Simulation summary

Task: estimate the PW6B95-D3(BJ)//ωB97X-D3(BJ) result for the gas-phase protolysis Ta(N(CH3)2)5 + CH3CH(CH3)OH → Ta(CH3CH(CH3)O)(N(CH3)2)4 + HN(CH3)2 (remark: the same calculation in ωB97M-V missed its lab check on activation energies).
Answer: activation enthalpy ΔH‡ at 298 K for the singlet pathway from isolated reactants -26.9 kJ mol⁻¹

Q: What does r2SCAN+rVV10 give for an N atom (in C4H13N2OTi; bonded to 2 C and Ti, and to Ta of the surface) of the adsorbed product of the step O-Ti(NMe2)3* + H2O → O-Ti(NMe2)2(OH)* + HNMe2 (earlier: Ti(NMe2)4 binds at O-H and loses NMe2 as HNMe2) on amorphous Ta2O5 with 4.7 OH groups/nm² (coverage 0.79 per nm²) (remark: one small patch, and a learned potential made the glass; the surface is metastable, as it has a lower form; the product may have lower forms)?
A: The min. N-C bond distance is 1.47 Å, the d_max(N–C) is 1.48 Å, the interatomic distance between bonded N and Ti atoms is 2.15 Å, the bond length between adsorbate N and surface Ta is 2.26 Å and the z coordinate relative to the highest non-hydrogen atom of the slab without adsorbate is -1.7 Å.

Task: estimate the HSE06-D3(BJ)//r2SCAN+rVV10 result for the reaction Y* + 3 F* + SiBr4(g) → Y vacancy + YF2Br(g) + SiFBr3(g) at a top Y atom (originally bonded to 8 F) on (010)-oriented YF3 surface (1.66 nm² cell) (remark: r2SCAN+rVV10 missed its lab check on which materials etch).
Answer: energy of the overall reaction per atom removed 5.44 eV

Q: What does r2SCAN ΔSCF on r2SCAN+rVV10 geometries give for an S atom (in CH3O3S; bonded to 3 O and C; accepting an H bond from O) of the adsorbed product of the step OH* + MeSO3H → O3SMe* + H2O on hydroxylated rutile SnO2(110), 4.7 OH_t and 4.7 OH_b per nm² (coverage 0.78 per nm²) (remark: its lab check passed, but had no case like this; the product may have lower forms)?
A: The EB(S 2p3/2) (adsorbate-free surface E_vac = 0, calibrated to one experimental line) is 173.55 eV.

Q: What does RPBE//rev-vdW-DF2 give for Ir(EtCp)(cod) adsorbed on Ir(111) precovered with 3.7 CO per nm² (1.61 nm² cell, cod: 1,5-cyclooctadiene) (remark: the same calculation in rev-vdW-DF2 missed its lab check on clean surfaces)?
A: The adsorption energy E_ads (negative = bound) is 0.89 eV.

Q: What does GGA-PBEsol give for Nb self-diffusion along the Σ5 (210)[001] symmetric tilt grain boundary in bcc Nb (remark: the same calculation in r2SCAN missed its lab check; may depend on the cell's width)?
A: The Ea along [1-20], with any defect formation energy included is 2.52 eV and the change in diffusion activation energy from bulk to boundary (direction of lowest activation energy) is -2.46 eV.

Q: What does DD-r2SCAN give for an Au-on-Hf substitution (Au_Hf) in HfZrO4 (Pc) (net spin 0 μB at charge -1 and 1 μB at charge -2) (remark: such values missed their lab check)?
A: The emission FWHM at 0 K for electron capture in charge state -1 is 0.66 eV.

Task: estimate the RPBE on r2SCAN geometries result for the W primary knock-on atom (PKA) in WS2 (2H polytype, bonded to 6 S, 150-atom cell at 0 K, at r2SCAN+rVV10's lattice, kicked along [-1 0.5 0.5 0.29], 24° from pointing at a bonded neighbour, on a line that passes 1.0 Å from the S atom 2.2 Å ahead, one trajectory after a recoil of 20.6 eV) (remark: not checked against measurements).
Answer: excess energy of the relaxed damaged cell over the undamaged cell 9.43 eV

Task: estimate the harmonic transition-state theory on RPBE//rev-vdW-DF2 result for the reaction Zr(cyclo[C(CH2)CHCHCHCH])* → Zr* + cyclo[C(CH2)CHCHCHCH]* on Si-terminated ZrSi2(021) (axes c < a < b) (remark: a much lower path may exist).
Answer: log10 kf(200 °C) in s⁻¹ -14.8, log10 kf(300 °C) in s⁻¹ -9.9, log10 kf(400 °C) in s⁻¹ -6.5 and 300 °C reverse rate constant per site at unit coverages, log10(k/s⁻¹) 5.2

Task: estimate the HSE06 on r2SCAN geometries result for a Ga atom (bonded to 4 O; 2.97 Å from the defect) at interstitial H (charge +1; as a hydroxyl; nearest metals In at 2.7 Å, In at 2.7 Å, In at 2.8 Å, Ga at 3.0 Å and Ga at 3.4 Å) in amorphous ternary oxide containing indium and gallium in a mole ratio of 1 to 1 (remark: such values missed their lab check; a learned potential made the glass).
Answer: NQCC C_Q for Ga-71 18.1 MHz

Q: What does HISS give for interstitial H near the interface of amorphous Al2O3 on SnO(001) (4.9 Å into the amorphous Al2O3 from interface 2, bonded to 1 O at charge +1, bonded to 2 Al at charge -1) (remark: one site in one model; one charge is only metastable; its depth differs with its charge; the same calculation in HSE06 missed its lab check)?
A: The (+1/-1) charge transition level above the VBM of SnO is 0.46 eV and the (0/-1) charge transition level above the VBM of SnO is -0.93 eV.

Q: What does r2SCAN on HSE06 geometries give for F on O's site next to a vacancy of O in rutile GeO2 (P42/mnm) (charge 0, spin 1/2, about C2v symmetry, nucleus: O with 3 Ge at 1.88 to 1.89 Å, 4.37 Å from the atom with the most spin, mean of 4 alike)?
A: The ¹⁷O quadrupolar coupling constant CQ is 7.65 MHz and the net spin within the atom's Voronoi cell is 0.005 electrons.